Calculated properties

With DFT-r2SCAN, we obtain for Al4 Ba1 O7 (No. 62) a MFP below which phonons contribute 50% of κ_lat at 300 K (r²SCAN, BTE) of 2.3 nm and a four-phonon (4ph) share of scattering among the phonons responsible for heat transport at 300 K from the Peierls–Boltzmann equation in r2SCAN of 10.9 %. Calculations on Sc2SiTe (R-3m) with DFT-r2SCAN yield a MFP below which phonons contribute 50% of κ_lat at 300 K (r²SCAN, BTE) of 34.3 nm and a four-phonon (4ph) share of scattering among the phonons responsible for heat transport at 300 K from the Peierls–Boltzmann equation in r2SCAN of 7.1 %. With r2SCAN+rVV10, we obtain for NaMn3I8 (R-3m) a MFP below which phonons contribute 50% of κ_lat at 300 K (r²SCAN, BTE) of 11.9 nm and a four-phonon (4ph) share of scattering among the phonons responsible for heat transport at 300 K from the Peierls–Boltzmann equation in r2SCAN of 9.3 %. With r2SCAN+rVV10, we obtain for Cu2 Hg1 Se2 Sn1 Te2 (No. 5) a MFP below which phonons contribute 50% of κ_lat at 300 K (r²SCAN, BTE) of 57.2 nm and a four-phonon (4ph) share of scattering among the phonons responsible for heat transport at 300 K from the Peierls–Boltzmann equation in r2SCAN of 24.8 %. Calculations on Gd4 Mo4 O11 (No. 55) with DFT-r2SCAN yield a MFP below which phonons contribute 50% of κ_lat at 300 K (r²SCAN, BTE) of 66.2 nm and a four-phonon (4ph) share of scattering among the phonons responsible for heat transport at 300 K from the Peierls–Boltzmann equation in r2SCAN of 4.1 %. With r2SCAN+rVV10, we obtain for ordered InSb0.5As0.5 (No. 122) a MFP below which phonons contribute 50% of κ_lat at 300 K (r²SCAN, BTE) of 419.8 nm and a four-phonon (4ph) share of scattering among the phonons responsible for heat transport at 300 K from the Peierls–Boltzmann equation in r2SCAN of 18.8 %. Calculations on Ga2BiSb (I-42d) with r2SCAN+rVV10 yield a MFP below which phonons contribute 50% of κ_lat at 300 K (r²SCAN, BTE) of 307.4 nm and a four-phonon (4ph) share of scattering among the phonons responsible for heat transport at 300 K from the Peierls–Boltzmann equation in r2SCAN of 25.9 %. Calculations on Hf1 Te4 (No. 124) with DFT-r2SCAN yield a MFP below which phonons contribute 50% of κ_lat at 300 K (r²SCAN, BTE) of 42.7 nm and a four-phonon (4ph) share of scattering among the phonons responsible for heat transport at 300 K from the Peierls–Boltzmann equation in r2SCAN of 2.9 %. Calculations on Ca4 Fe9 O17 (No. 5) with r2SCAN+rVV10 yield a MFP below which phonons contribute 50% of κ_lat at 300 K (r²SCAN, BTE) of 39.3 nm and a four-phonon (4ph) share of scattering among the phonons responsible for heat transport at 300 K from the Peierls–Boltzmann equation in r2SCAN of 5.1 %. With DFT-r2SCAN, we obtain for F8 Gd1 Na1 Pd2 (No. 97) a MFP below which phonons contribute 50% of κ_lat at 300 K (r²SCAN, BTE) of 25.1 nm, a four-phonon (4ph) share of scattering among the phonons responsible for heat transport at 300 K from the Peierls–Boltzmann equation in r2SCAN of 8.8 % and a lattice thermal conductivity enhancement on isotopic purification at 300 K (r2SCAN) of 0.33 %. Calculations on Cu1 Se1 Y2 (No. 63) with r2SCAN+rVV10 yield a MFP below which phonons contribute 50% of κ_lat at 300 K (r²SCAN, BTE) of 14.4 nm and a four-phonon (4ph) share of scattering among the phonons responsible for heat transport at 300 K from the Peierls–Boltzmann equation in r2SCAN of 16.1 %. With r2SCAN+rVV10, we obtain for Gd2 O5 Te2 Ti2 (No. 139) a MFP below which phonons contribute 50% of κ_lat at 300 K (r²SCAN, BTE) of 30.7 nm and a four-phonon (4ph) share of scattering among the phonons responsible for heat transport at 300 K from the Peierls–Boltzmann equation in r2SCAN of 6.0 %. With DFT-r2SCAN, we obtain for Gd2HgS4 (Fd-3m) a MFP below which phonons contribute 50% of κ_lat at 300 K (r²SCAN, BTE) of 14.5 nm and a four-phonon (4ph) share of scattering among the phonons responsible for heat transport at 300 K from the Peierls–Boltzmann equation in r2SCAN of 16.0 %. With DFT-r2SCAN, we obtain for O4 Ru1 Sr1 (No. 88) a MFP below which phonons contribute 50% of κ_lat at 300 K (r²SCAN, BTE) of 6.8 nm and a four-phonon (4ph) share of scattering among the phonons responsible for heat transport at 300 K from the Peierls–Boltzmann equation in r2SCAN of 10.4 %. With DFT-r2SCAN, we obtain for Ga1 Gd3 O6 (No. 36) a MFP below which phonons contribute 50% of κ_lat at 300 K (r²SCAN, BTE) of 65.3 nm, a four-phonon (4ph) share of scattering among the phonons responsible for heat transport at 300 K from the Peierls–Boltzmann equation in r2SCAN of 5.6 % and a lattice thermal conductivity enhancement on isotopic purification at 300 K (r2SCAN) of 0.43 %. With r2SCAN+rVV10, we obtain for Bi3 In1 S6 (No. 160) a MFP below which phonons contribute 50% of κ_lat at 300 K (r²SCAN, BTE) of 19.0 nm, an average lattice thermal conductivity κL at 300 K without isotope scattering (Boltzmann transport equation, r2SCAN) of 1.46 W/(m K), a four-phonon (4ph) share of scattering among the phonons responsible for heat transport at 300 K from the Peierls–Boltzmann equation in r2SCAN of 13.9 % and a largest eigenvalue of κ_lat (r2SCAN, phonon BTE, T = 300 K) of 1.92 W/(m K). Calculations on Bi1 Se3 Y1 (No. 160) with r2SCAN+rVV10 yield a MFP below which phonons contribute 50% of κ_lat at 300 K (r²SCAN, BTE) of 39.6 nm and a four-phonon (4ph) share of scattering among the phonons responsible for heat transport at 300 K from the Peierls–Boltzmann equation in r2SCAN of 6.6 %. With DFT-r2SCAN, we obtain for Mg1 Mn1 Te2 (No. 115) a MFP below which phonons contribute 50% of κ_lat at 300 K (r²SCAN, BTE) of 274.9 nm, a four-phonon (4ph) share of scattering among the phonons responsible for heat transport at 300 K from the Peierls–Boltzmann equation in r2SCAN of 27.7 % and a lattice thermal conductivity enhancement on isotopic purification at 300 K (r2SCAN) of 3.2 %. Calculations on Ga2 Pb1 Te1 (No. 122) with r2SCAN+rVV10 yield a MFP below which phonons contribute 50% of κ_lat at 300 K (r²SCAN, BTE) of 134.9 nm and a four-phonon (4ph) share of scattering among the phonons responsible for heat transport at 300 K from the Peierls–Boltzmann equation in r2SCAN of 24.5 %. Calculations on Er2CuGe4O12 (P-1) with DFT-r2SCAN yield a MFP below which phonons contribute 50% of κ_lat at 300 K (r²SCAN, BTE) of 33.6 nm and a four-phonon (4ph) share of scattering among the phonons responsible for heat transport at 300 K from the Peierls–Boltzmann equation in r2SCAN of 13.7 %. With DFT-r2SCAN, we obtain for Ce6 Nb1 O12 (No. 148) a MFP below which phonons contribute 50% of κ_lat at 300 K (r²SCAN, BTE) of 60.8 nm and a four-phonon (4ph) share of scattering among the phonons responsible for heat transport at 300 K from the Peierls–Boltzmann equation in r2SCAN of 4.2 %. Calculations on Bi3 Te6 Y1 (No. 160) with r2SCAN+rVV10 yield a MFP below which phonons contribute 50% of κ_lat at 300 K (r²SCAN, BTE) of 22.8 nm, an average lattice thermal conductivity κL at 300 K without isotope scattering (Boltzmann transport equation, r2SCAN) of 1.45 W/(m K) and a four-phonon (4ph) share of scattering among the phonons responsible for heat transport at 300 K from the Peierls–Boltzmann equation in r2SCAN of 7.5 %. Calculations on Ba2La3NdCu2O10 (Amm2) with r2SCAN+rVV10 yield a MFP below which phonons contribute 50% of κ_lat at 300 K (r²SCAN, BTE) of 20.2 nm and a four-phonon (4ph) share of scattering among the phonons responsible for heat transport at 300 K from the Peierls–Boltzmann equation in r2SCAN of 7.9 %. Calculations on Cr2 O4 Si1 (No. 70) with DFT-r2SCAN yield a MFP below which phonons contribute 50% of κ_lat at 300 K (r²SCAN, BTE) of 59.3 nm and a four-phonon (4ph) share of scattering among the phonons responsible for heat transport at 300 K from the Peierls–Boltzmann equation in r2SCAN of 9.6 %. With DFT-r2SCAN, we obtain for Y4NiMn3O12 (P-1) a MFP below which phonons contribute 50% of κ_lat at 300 K (r²SCAN, BTE) of 38.5 nm and a four-phonon (4ph) share of scattering among the phonons responsible for heat transport at 300 K from the Peierls–Boltzmann equation in r2SCAN of 4.7 %. Calculations on Al1 O6 Y3 (No. 36) with DFT-r2SCAN yield a MFP below which phonons contribute 50% of κ_lat at 300 K (r²SCAN, BTE) of 41.1 nm and a four-phonon (4ph) share of scattering among the phonons responsible for heat transport at 300 K from the Peierls–Boltzmann equation in r2SCAN of 5.4 %. Calculations on Fe1 Mn3 S6 (No. 148) with DFT-r2SCAN yield a MFP below which phonons contribute 50% of κ_lat at 300 K (r²SCAN, BTE) of 17.4 nm and a 4-phonon to total scattering rate ratio τ_4ph⁻¹/τ_tot⁻¹ for heat-carrying modes at 300 K (r2SCAN) of 5.31 %. With DFT-r2SCAN, we obtain for Ba1 O8 V3 (No. 11) a MFP below which phonons contribute 50% of κ_lat at 300 K (r²SCAN, BTE) of 1.3 nm and a four-phonon (4ph) share of scattering among the phonons responsible for heat transport at 300 K from the Peierls–Boltzmann equation in r2SCAN of 26.3 %. Calculations on Y2GaS (Cmcm) with r2SCAN+rVV10 yield a MFP below which phonons contribute 50% of κ_lat at 300 K (r²SCAN, BTE) of 47.6 nm and a four-phonon (4ph) share of scattering among the phonons responsible for heat transport at 300 K from the Peierls–Boltzmann equation in r2SCAN of 12.5 %. With DFT-r2SCAN, we obtain for InSb(P2O7)2 (Pna21) a MFP below which phonons contribute 50% of κ_lat at 300 K (r²SCAN, BTE) of 33.7 nm and a four-phonon (4ph) share of scattering among the phonons responsible for heat transport at 300 K from the Peierls–Boltzmann equation in r2SCAN of 27.3 %. With DFT-r2SCAN, we obtain for α-MnSe (Fm-3m) a MFP below which phonons contribute 50% of κ_lat at 300 K (r²SCAN, BTE) of 11.0 nm and a four-phonon (4ph) share of scattering among the phonons responsible for heat transport at 300 K from the Peierls–Boltzmann equation in r2SCAN of 23.7 %. With r2SCAN+rVV10, we obtain for As3 Ga5 Te3 (No. 25) a MFP below which phonons contribute 50% of κ_lat at 300 K (r²SCAN, BTE) of 42.6 nm and a four-phonon (4ph) share of scattering among the phonons responsible for heat transport at 300 K from the Peierls–Boltzmann equation in r2SCAN of 12.9 %.